Crystal & System & Functional & ¹⁷O A_iso [MHz] & ¹⁷O axial hyperfine parameter b with A∥ = a + 2b [MHz] & Nuclear quadrupole coupling constant of ¹⁷O [MHz] & N↑ − N↓ in the atom's Voronoi cell [electrons] \\
\hline
α-quartz silicon(IV) oxide & B–N complex (B_{Si}–N_{O}), charge +1, spin 1/2, about C1 symmetry, nucleus: O with 2 Si at 1.59 to 1.62 Å, 3.57 Å from the atom with the most spin & DD-PBE0 on HSE06 geometries & -2.48 & -2.56 & -5.44 & 0.012 \\